First-principles data

Compound & Space group & System & Functional & Result \\
\hline
AlAs$_2$Ga$_3$P$_2$ & Cm, #8 & +1.5% uniaxial strain along [001], other dimensions held & GFN1-xTB (tight binding) & strain energy 1.702 meV per atom; σ (uniaxial, tension positive) 1.610 GPa \\
rock salt lanthanum nitride & - & +2.4% uniaxial strain along [001], other dimensions held & MACE-MPA-0 (machine-learned potential) & strain energy 5.844 meV per atom; σ (uniaxial, tension positive) 3.978 GPa \\
cubic LaAlO3 & Pm-3m & +1.5% shear strain between [110] and [001] & optB88-vdW & strain energy 1.295 meV per atom; shearing stress (τ) 2.500 GPa \\
wurtzite lithium fluoride & - & +2% biaxial strain in the (11-20) plane, other dimensions held & GGA-PBEsol & strain energy 1.753 meV per atom; average in-plane stress (σ$_{xx}$ + σ$_{yy}$)/2 (tensile > 0) 2.243 GPa \\